DFT results

Calculations on Zn_4 cluster on 1L-MoTe2 (not reacted with the substrate) with r2SCAN+rVV10 (remark: this method missed its lab check) yield an E(heaped or upright) − E(flat-lying) of -0.03 eV.

With HSE06+D3(BJ)//r2SCAN+rVV10, we obtain for a 6-atom Zn cluster on α-cristobalite SiO2(101) at 4.9 F nm⁻² (not reacted with the substrate) (remark: the same calculation in r2SCAN+rVV10 missed its lab check; a larger cell may hold a lower, longer shape; the flat form isn't level) an E(heaped or upright) − E(flat-lying) of -0.38 eV.

Calculations on cluster of 5 Mg atoms on Rh(111) (not reacted with the substrate) with PBEsol (remark: the same calculation in r2SCAN+rVV10 missed its lab check) yield an E(heaped or upright) − E(flat-lying) of 1.30 eV.